Simulation summary

PBEsol on HSE06 geometries run on 2H-AlN, Ir_{Al}, charge -2, spin 1, about C3v symmetry, nucleus: Al with 4 N at 1.84 to 1.92 Å, 2.76 Å from the atom with the most spin, mean of 3 alike finished: ²⁷Al quadrupolar coupling constant = -4.47 MHz, atomic spin population (Voronoi partitioning) = 0.020 electrons
HSE06 hybrid DFT run on α-Al2O3 [R-3c], Mo_{Al}, charge 0, spin 3/2, about C3 symmetry, nucleus: Al with 6 O at 1.84 to 1.97 Å, 2.84 Å from the atom with the most spin, mean of 3 alike finished: ²⁷Al quadrupolar coupling constant = -1.91 MHz, nuclear quadrupole coupling asymmetry η = 0.52, atomic spin population (Voronoi partitioning) = 0.004 electrons, spin-up minus spin-down s occupation in the atom's PAW sphere = 0.001 electrons, site-projected net spin of p character (PAW sphere) = -0.001 electrons, d-projected spin magnetization within the atom's PAW sphere = 0.001 electrons
r2SCAN on HSE06 geometries run on Si2N2O [Cmc21], P_{Si}–Al_{Si}, charge -1, spin 1/2, about C1 symmetry, nucleus: Al with 1 O at 1.78 Å and 3 N at 1.82 to 1.84 Å, part of the defect, 2.9 Å from the atom with the most spin (remark: this charge is never the stable one) finished: ²⁷Al quadrupolar coupling constant = 5.82 MHz, atomic spin population (Voronoi partitioning) = 0.001 electrons
DD-PBE0 on HSE06 geometries run on cubic Y2O3, N_{O}–Al_{Y}, charge 0, spin 1/2, on the Y site with 6 O at a mean 2.28 Å, about C1 symmetry, nucleus: Al with 3 O at 1.84 to 1.88 Å and 1 N at 1.95 Å, part of the defect, 1.95 Å from the atom with the most spin finished: ²⁷Al quadrupolar coupling constant = -5.65 MHz, atomic spin population (Voronoi partitioning) = -0.005 electrons